Computed values

Task: estimate the transition-state theory on optB88-vdW//r2SCAN+rVV10 (no better than guessing on published processes) result for the initial uptake of MoO2Cl2 after the inhibitor acetylacetone (enol) (100 Pa; a layer with a one-molecule gap in each cell wherever it stays) on bare Mo(110) versus amorphous Si3N4 with surface densities of 4.3 nm⁻² NH2 and 4.3 nm⁻² NH (precursor at 10 Pa) (remark: r2SCAN+rVV10 missed its lab check on sticking probabilities; first steps on ideal surfaces, not a film's selectivity; one patch of a glass that a learned potential made; the slab has a lower form; this approach missed its lab check on selectivity; uptake on Mo(110) may be too high).
Answer: base-10 logarithm of the uptake rate on Mo(110) relative to Si3N4 at 250 °C 6.5 and base-10 logarithm of the uptake rate on Mo(110) relative to Si3N4 at 400 °C 6.2